r2SCAN-D4/SMD//B3LYP-D4 predicts that the aqueous oxidation of the Si-H bond of Si(SiH3)F2-H (a cluster model of silicon) by ClO⁻ (3 further explicit waters, etchant at 1 mol/L, multistep oxidation) (remark: this method missed its lab check; no saddle was found, so a constrained structure stands in for it) has a G(TS1) − G(separated reactants) for Si–O formation at 25 °C of 33.9 kJ/mol.
LC-ωPBE-D3(BJ)/SMD//B3LYP-D4 gives the Ge-Ge bond of the germanium cluster model Ge(GeH3)2(OH)-GeH3 undergoing oxidation by H2O2 plus F⁻ in aqueous solution (3 further explicit waters, etchant at 1 mol/L, its parts already together, multistep oxidation) (remark: this method missed its lab check; in ωB97M-V/SMD it lies below a neighboring minimum, so is no barrier from that side) a G(TS1) − ΣG(isolated reactants) at 25 °C (Ge–O bond formation and 2 H transfers) of 63.2 kJ/mol.
DLPNO-CCSD(T)/CBS//B3LYP-D4 plus ωB97M-V/SMD solvation predicts that Si–O bond cleavage in SiF3-OSiH3 (a cluster model of SiO2) by F⁻ in aqueous solution (2 further explicit waters, etchant at 1 mol/L, associative path) (remark: this method missed its lab check; no saddle was found, so a constrained structure stands in for it) has a G(TS1) − G(separated reactants) for Si–F formation at 25 °C of 27.3 kJ/mol.
ωB97M-V/SMD//B3LYP-D4 predicts that the Si–Si bond-breaking reaction of NH4⁺/F⁻ with SiF3-SiH3, a cluster model for silicon, in water (3 further explicit waters, etchant at 1 mol/L, its parts already together, associative path) (remark: this method missed its lab check; no saddle was found, so a constrained structure stands in for it) has a G(TS1) − G(separated reactants) for Si–F formation at 25 °C of 29.4 kJ/mol.
LC-ωPBE-D3(BJ)/SMD//B3LYP-D4 predicts that the oxidation of the Si-Si bond in the SiF3-Si(SiH3)(GeH3)2 cluster (a model for SiGe) by the HO2⁻ anion in aqueous medium (3 further explicit waters, etchant at 1 mol/L, multistep oxidation) (remark: this method missed its lab check; no saddle was found, so a constrained structure stands in for it) has a G(TS1) − G(separated reactants) for Si–O formation at 25 °C of 28.3 kJ/mol.
ωB97M-V/SMD//B3LYP-D4 predicts that the Si–N scission of a water-solvated silicon nitride cluster (SiF3-NHSiF3) by HF in combination with the H3O⁺ cation (3 further explicit waters, etchant at 1 mol/L, its parts already together, associative path) (remark: this method missed its lab check; in ωB97M-V/SMD it lies below a neighboring minimum, so is no barrier from that side) has a Gibbs free energy of the first transition state (Si-F bond formation and H transfer) relative to the separated reactants at 25 °C of 27.2 kJ/mol.
ωB97M-V/SMD//B3LYP-D4 predicts that the aqueous oxidation of the Si-Si bond of Si(OH)2-Si on an edge of a ten-atom cage cut from silicon and capped with H, as on a (100) face (a cluster model of silicon) by H2O2 with HF (3 further explicit waters, etchant at 1 mol/L, its parts already together, multistep oxidation) (remark: this method missed its lab check; in ωB97M-V/SMD it lies below a neighboring minimum, so is no barrier from that side) has a Gibbs free energy of the first transition state (Si-O bond formation and H transfer) relative to the separated reactants at 25 °C of 62.0 kJ/mol.
ωB97M-V/SMD//B3LYP-D4 predicts that the breaking of the germanium-germanium bond in GeH(GeH3)2-GeH3 (a molecular model of germanium) by the NH2O⁻ ion in water (3 further explicit waters, etchant at 1 mol/L, direct path with no adduct) (remark: this method missed its lab check; no saddle was found, so a constrained structure stands in for it; in ωB97M-V/SMD it lies below a neighboring minimum, so is no barrier from that side) has a Gibbs energy at 25 °C of transition state 1 (Ge–O formation with Ge–Ge scission) with respect to the infinitely separated reactants of 76.1 kJ/mol.